{"formula": "near-interface V_O–N complex for HfO2/SiO2 on Si(001)", "case": "0.1 Å into amorphous SiO2 from interface 1, the upper Si(001) face against SiO2", "xc": "HISS", "remark": "one site in one model; the same calculation in HSE06 missed its lab check", "(+1/0) charge transition level above the Si VBM [eV]": 0.51, "(0/-1) charge transition level above the Si VBM [eV]": 0.55}
{"formula": "otherwise H-passivated Ge(001)-2×1 surface", "case": "reaction SiH2Cl* + H* → SiH2* + HCl(g) (elimination from an adsorbed fragment; the group's Cl leaves with the other site's H) at neighbouring atoms of two dimers in one row (Ge-SiH2Cl and Ge-H), A = 2.56 nm² per surface cell", "xc": "HSE06-D3(BJ)//r2SCAN+rVV10", "remark": "not checked against measurements; the path ends above the lowest product, and the step's own rise may be far lower; the path's product lies well above the lowest", "ΔE‡_overall, largest rise from any state to a subsequent one, desorption step included [eV]": 2.99}
{"formula": "AlN(10-10) with 1 ML of NH2 on Al and 1 ML of H on N (1 ML = one per top-layer atom of that element)", "case": "N atom (in C2H8AlN2; bonded to H, N and Al; accepting 2 H bonds from N, donating an H bond to N) of the adsorbed product of the step N-AlEt2* + N2H4 → N-AlEt(NHNH2)* + C2H6 (earlier: AlEt3 monomer binds at N-H and loses Et as C2H6), adsorbed at a surface density of 1.08 × 10¹⁴ per cm²", "xc": "HSE06 ΔSCF on r2SCAN+rVV10 geometries", "remark": "its lab check passed, but had no case like this; the product may have lower forms", "BE(N 1s) relative to E_vac of the surface prior to adsorption (single-line experimental calibration) [eV]": 402.26, "N 1s binding energy shift relative to the substrate peak [eV]": 1.32}
{"formula": "HZO", "sg": "Pc, No. 7", "case": "lanthanum atom occupying a zirconium lattice site (LaZr), spin magnetic moments of 3 and 2 μB in charge states +2 and +1, respectively", "xc": "DFT-HSE06", "remark": "the same atoms are lower as another defect; the spin is unsure; the host also self-traps holes; such energies were too low in their lab check", "optical ionization energy (vertical) for hole detrapping from charge +2 [eV]": 1.86}
{"formula": "(41-53) twin grain boundary in WC-structured TaN", "xc": "r2SCAN + Landauer transport", "remark": "this method missed its lab check on pure metals' clean boundaries; a lower structure may exist; sensitive to the cell, as the crystal has few channels", "area-normalized resistance [fΩ m²]": 38.7, "mean reflection coefficient for electrons [%]": 55.7, "Landauer conductance per unit area [×10¹⁵ S/m²]": 0.01438}
{"formula": "zircon-type hafnium silicate", "case": "titanium–phosphorus complex (TiHf–PSi), charge +1, atom: O with 1 P at 1.53 Å, 1 Hf at 2.18 Å and 1 Ti at 2.43 Å, 1.5 Å from the defect", "xc": "PBEsol ΔSCF on r2SCAN geometries", "remark": "such values missed their lab check", "O 1s core-level shift relative to the perfect crystal [eV]": 1.03}
{"formula": "Ir(cyclo[CCH2CH2CHCHCH2CH2CH])* → Ir* + cyclo[CCH2CH2CHCHCH2CH2CH]* on Ir(111) with 3.9 N/nm² preadsorbed", "case": "in-plane cell area 1.03 nm²", "xc": "rev-vdW-DF2", "remark": "a lower path may have been missed; DFT didn't follow the whole path; the saddle is mainly another motion than the bond's breaking", "Ir–C distance in the transition state, breaking bond [angstrom]": 3.22, "TS imaginary mode frequency with a frozen slab (absolute value) [cm⁻¹]": 89, "net Bader charge of the adsorbate at the transition state [e]": 0.02, "ZPE difference between transition state and initial state [eV]": -0.06}
{"formula": "otherwise clean c(4×4)α-reconstructed GaAs(001)", "case": "reaction PH3(g) + Cl* → PH2* + HCl(g) (exchange with a surface group; the molecule's H atom bonds to the surface group's Cl atom, and the rest of the molecule stays on the surface) at a surface Ga atom, H on a neighbouring As, middle dimer of its block, 1.28 nm² cell", "xc": "HSE06-D3(BJ)//r2SCAN+rVV10", "remark": "not checked against measurements; the barrier may be largely the molecule's release from another site", "activation barrier from the adsorbed state [eV]": 1.72, "transition-state energy relative to the separated reactants [eV]": 0.78, "activation energy of the reverse reaction starting from the adsorbed products [eV]": 0.12}
{"formula": "Ge diffusion along the Σ3(111)[1-10] symmetric tilt GB in fcc Cu", "xc": "DFT-PBEsol", "remark": "the same calculation in r2SCAN missed its lab check", "diffusion barrier of the Ge_CuV_Cu pair along [1-10] [eV]": 0.83, "diffusion barrier of the Ge_CuV_Cu pair along [11-2] [eV]": 0.83}
{"formula": "Al8SbAs7", "sg": "F-43m", "case": "C on Al's site, an ordered alloy, on the 16e site with 3 As + 1 Sb neighbours at a mean 2.49 Å, with the pure elements as reservoirs", "xc": "rev-vdW-DF2 with HSE06 band edges", "remark": "not checked against measurements", "defect formation energy with EF halfway between the VBM and CBM [eV]": 4.23, "defect charge state q (EF at midgap) [e]": 1}
{"formula": "third transition state in the aqueous cleavage of the Zn-O bond of Zn(OH)(H2O)2-OZn(OH)(H2O)2 (a cluster model of an oxide of In, Ga, Zn or Sn, such as IGZO or ITO) by HF2⁻", "case": "3 further explicit waters, etchant at 1 mol/L, a path on which the metal first binds the new group; at this point: Zn-O forms and Zn-O breaks", "xc": "ωB97M-V/SMD//B3LYP-D4", "Wiberg bond order between the central Zn and the leaving O": 0.05, "partial charge on the central Zn from IAO population analysis [e]": 1.57, "IAO partial charge of the leaving oxygen atom [e]": -1.05, "Wiberg bond index of the forming Zn–O bond": 0.08}
{"formula": "AlH(CH3)2Cl* + Cu* → Al(CH3)2Cl* + CuH* on θ-CuAl2(101) with mixed Al/Cu termination", "xc": "RPBE//rev-vdW-DF2", "remark": "this method puts whole depositions too far uphill; a bond is so stretched that an adsorbate may be little more than its pieces", "reaction energy with each species adsorbed separately [eV]": -0.01}
{"formula": "calcium fluoride", "sg": "Fm-3m, No. 225", "case": "vacancy–aluminum complex (VCa–AlCa), in the lowest-lying minimum on its diffusion path", "xc": "DFT-PBEsol", "remark": "a rival form or path lies close; not checked against measurements", "ΔV_rel (q = -1, EF = EV) [Å³]": 9.6, "relaxation volume (charge state -1, electron reservoir at the CBM) [Å³]": -1.2}
{"formula": "4H-silicon carbide", "case": "nitrogen–sulfur complex (N_i–S_C), at a hexagonal (h) C lattice site, total spin moment 1 μB in the 0 charge state and 0 μB in the -1 charge state, a metastable rather than ground state in the 0 charge state", "xc": "HISS", "remark": "one charge is never the lowest (negative U); this method missed its lab check", "(0/-) defect level above the top of the valence band [eV]": 1.71, "(0/-) defect level below the bottom of the conduction band [eV]": 1.97}
{"formula": "tantalum trialuminide", "sg": "I4/mmm, No. 139", "case": "D0₂₂, uniaxial tension along [111], other stresses relaxed", "xc": "RPBE", "true stress at 1% tensile strain [GPa]": 2.35, "true stress at 2.5% tensile strain [GPa]": 5.56, "true stress at 5% tensile strain [GPa]": 10.1, "true stress at 7.5% tensile strain [GPa]": 13.8, "true stress at 10% tensile strain [GPa]": 16.3, "true stress at 12.5% tensile strain [GPa]": 17.7}
{"formula": "amorphous Si2N2O surface with 1.7 NH2/nm², 3.4 OH/nm² and 3.4 NH/nm²", "case": "etch step (*NH)2(*O)Si(OH) + HF(g) → (*NH)2SiF(OH) + *OH (HF breaking the Si-O back bond), 1.18 nm² slab cell, reaction at the Si with starting bonds of 1.62 and 1.66 Å to O and 1.70 and 1.73 Å to N, of which the 1.66 Å one is cleaved", "xc": "RPBE//r2SCAN+rVV10", "remark": "not checked against measurements; one patch of a glass that a learned potential made; one site of one small amorphous model; the surface is metastable, as it has a lower form", "E_ads = E(surface + reactant) − E(surface) − E(reactant) [eV]": -0.50}
{"formula": "Al2O3 on SiO2 (both amorphous)", "case": "Si atom (bonded to 3 O at 1.61 to 1.72 Å; 1.4 Å from the defect's centre; 6.5 Å into the amorphous SiO2 from the other interface) at an O vacancy (charge 0; 5.9 Å into the amorphous SiO2 from the interface) in a stack", "xc": "r2SCAN ΔSCF on HSE06 geometries", "remark": "atoms' shifts narrowly missed their lab check; one small model of the interface; the frozen core made Si's shifts 12% too large in test molecules", "Si 2p binding energy shift with respect to the same atom without the defect [eV]": -0.97}
{"formula": "amorphous 2:1:2 indium-gallium-zinc oxide", "case": "O atom (bonded to 2 In and 1 Zn; 2.96 Å from the defect) at an O vacancy (charge +2; the missing O was bonded to 3 In and 1 Zn; nearest metals Zn at 2.0 Å, In at 2.2 Å, In at 2.6 Å, Zn at 2.8 Å and In at 3.2 Å)", "xc": "DFT-r2SCAN", "remark": "such values missed their lab check; a learned potential made the glass", "¹⁷O quadrupolar coupling constant C_Q [MHz]": 3.79, "η (EFG)": 0.03}
{"formula": "amorphous Ga-Zn oxide (Ga:Zn = 5:1)", "case": "O atom (bonded to 3 Ga; 3.29 Å from the defect) at an O vacancy holding one H (charge +1; as H on metal; the missing O was bonded to 3 Ga; nearest metals Ga at 1.8 Å, Ga at 2.1 Å, Ga at 2.9 Å, Ga at 3.1 Å and Ga at 3.7 Å)", "xc": "HSE06 on r2SCAN geometries", "remark": "such values missed their lab check; a learned potential made the glass; includes a lasting rearrangement of the glass", "¹⁷O quadrupolar coupling constant C_Q [MHz]": 6.36}
{"formula": "gas-phase dissociation Mg(EtCp)(NH2) → Mg(EtCp) + NH2", "xc": "r2SCAN-D4//ωB97X-D3(BJ)", "remark": "not checked against measurements", "bond dissociation energy at 0 K [eV]": 3.35}
{"formula": "thermal ALD of WSi2 on Si-terminated tetragonal WSi2(112) from WCl5, then SiH4", "case": "doses: 10 Pa for 2 s then 100 Pa for 10 s, with 5 s purges", "xc": "a mean-field microkinetic model on rev-vdW-DF2 (worse than guessing on published processes)", "remark": "this model missed its lab check; some by-products' volatility is assumed; whether it grows is reversed if a metal atom can join or leave the film with one halogen; saturation is unsure, as dense layers rebuild the surface; no growth of WSi2; that may be false, as this functional puts deposition too far uphill; the amount may depend on the film's assumed reach", "net W gain per ALD cycle at a substrate temperature of 300 °C [atoms/nm²]": 0.060}
{"formula": "monoclinic ZrO2(010) sandwiched between TiN(001) electrodes with an excess of 5.5 O atoms/nm²", "case": "N atom (bonded to 1 N at 1.36 Å and 3 Ti at 2.03 to 2.04 Å; bonded to the added N; in the electrode's outer plane) at N on O's site (0.7 Å outside the electrode's outer plane) in a stack", "xc": "LAK ΔSCF on r2SCAN geometries", "remark": "atoms' shifts narrowly missed their lab check; one small model of the interface; includes a wider rearrangement of the stack; atoms move off their sites", "N 1s binding energy shift with respect to the same atom without the defect [eV]": 1.01}
{"formula": "rutile germanium dioxide", "case": "manganese atom occupying a germanium lattice site (MnGe), charge 0, spin 3/2, about D2h symmetry, nucleus: O with 3 Ge at 1.87 to 1.91 Å, 3.45 Å from the atom with the most spin, mean of 4 alike", "xc": "DFT-HSE06", "oxygen-17 hyperfine interaction tensor eigenvalue closest to zero [MHz]": -0.92, "intermediate-magnitude principal value of the ¹⁷O hyperfine tensor [MHz]": -1.05, "¹⁷O A-tensor eigenvalue of largest magnitude [MHz]": -2.02, "core contribution to the ¹⁷O Fermi contact term [MHz]": 0.14}
{"formula": "the aqueous cleavage of the Si-O bond of Si(OH)-O at a corner of the cube Si8O12, whose other corners bear H (a cluster model of SiO2) by water (helped by H3PO4)", "case": "3 further explicit waters, etchant at 1 mol/L, an alternative to the lowest path found, direct path with no adduct", "xc": "ωB97M-V/C-PCM//B3LYP-D4", "remark": "this method missed its lab check", "effective activation Gibbs energy at 25 °C (maximum rise above the lowest preceding minimum, reactants included) [kJ mol⁻¹]": 99.0}
{"formula": "hexagonal gallium nitride", "case": "lithium–calcium complex (Li_i–Ca_Ga), charge +1, spin 1/2, about Cs symmetry, nucleus: Ga with 4 N at 1.93 to 1.95 Å, 4.6 Å from the atom with the most spin, mean of 2 alike", "xc": "DD-PBE0 on HSE06 geometries", "⁶⁹Ga quadrupole coupling constant [MHz]": -5.66, "spin density integrated over the atom's Voronoi cell [electrons]": 0.004}
{"formula": "Co(acac)2(g) + NH2(g) → Co(CH3C(O)CHC(CH2)O)(acac)(g) + NH3(g)", "case": "acac: acetylacetonate", "xc": "ωB97X-D3(BJ)", "q_Hirshfeld(Co) in product 1 [e]": 0.42, "N-H bond length in the second product (bond formed by the reaction) [angstrom]": 1.01, "MBO of the newly formed N–H bond in product 2": 1.00, "charge on the nitrogen centre in the second product by Hirshfeld partitioning [e]": -0.33}
{"formula": "amorphous SiO2 with 4.1 OH/nm²", "case": "band of the O-H stretch of hydrogen-bonded OH bonded to Si (one mode per cell) at the reacting site before the step O-H* + O-Hf(OMe)3* → (O)2Hf(OMe)2* + MeOH (earlier: Hf(OMe)4 monomer binds at O-H and loses OMe as MeOH), in-plane cell area of 1.5 nm²", "xc": "DFT-PBEsol", "remark": "not checked against measurements; one small patch, and a learned potential made the glass", "IR intensity per cell with the field normal to the surface [km/mol]": 2.6}
{"formula": "HfN", "sg": "Fm-3m", "case": "Sn migration by the vacancy mechanism, on Hf's site, paired with a vacancy of Hf, rich limits set by the pure elements or spontaneous vacancies, ignoring other compounds", "xc": "DFT-r2SCAN", "remark": "this method missed its lab check; diffusion in real samples may be far faster", "activation energy of diffusion with equilibrium vacancies, Hf-rich [eV]": 4.50, "activation energy of diffusion with equilibrium vacancies, N-rich [eV]": 3.61}
{"formula": "a shorted capacitor of wurtzite Al0.67Sc0.33N (0001) between Ti-ended TiN(111) electrodes", "case": "8 cation planes thick, ordered alloy with zigzag chains of the rarer cation, rock-salt TiN strained to fit the film, abrupt single-domain model, with Ta in place of the metal of the electrode's first plane at its top interface, polarized toward the top interface", "xc": "r2SCAN+rVV10", "remark": "not checked against measurements; the electrode is strained by up to 5.6%", "out-of-plane polarization at the film center normalized to the bulk value [%]": 105}
{"formula": "amorphous In-Zn-O with In:Zn = 1:3", "case": "In atom (bonded to 5 O; 3.80 Å from the defect) at an O vacancy with one H 3.5 Å away (charge -1; as H on metal; the missing O was bonded to 1 In and 3 Zn; the metals nearest to the vacant site are Zn at 1.5 Å, Zn at 2.0 Å, Zn at 2.1 Å, In at 2.1 Å and In at 3.5 Å)", "xc": "LAK on r2SCAN geometries", "remark": "such values missed their lab check, which had only other elements; a learned potential made the glass; it may ionize in a larger cell; metals trap two of the electrons, and in HSE06 such forms are almost never as stable as charge +1", "¹¹⁵In quadrupolar coupling constant C_Q [MHz]": 227}
{"formula": "baddeleyite-type hafnium oxide", "case": "tungsten–sulfur complex (WHf–SO), charge 0, spin 1, on the O site with 3 Hf at a mean 2.08 Å, about C1 symmetry, nucleus: W with 6 O at 2.07 to 2.18 Å and 1 S at 2.28 Å, part of the defect and with the most spin", "xc": "DFT-HSE06", "remark": "transition-metal guests' couplings missed their lab check; the orbital term is left out, and may be large; the isotropic part lacks core polarization; in a test radical the isotropic part was over 25% off the all-electron value", "anisotropic ¹⁸³W hyperfine coupling constant b (A∥ = a + 2b) [MHz]": 10.1}
{"formula": "gas-phase reaction CH3CH2N(CH3)CH3 → N(CH3)2 + C2H5", "xc": "r2SCAN-D4//PBE0-D3(BJ)", "enthalpy change for the reaction at 298 K [kJ mol⁻¹]": 283.8}